Simulation summary

## monoclinic AlZnCuSe3 (Cm, No. 8)
HSE06 hybrid DFT results
volume: 22.4 Å³ per atom

## monoclinic AgPtBr6 (C2/m, No. 12)
rev-vdW-DF2 results
volume: 28.7 Å³ per atom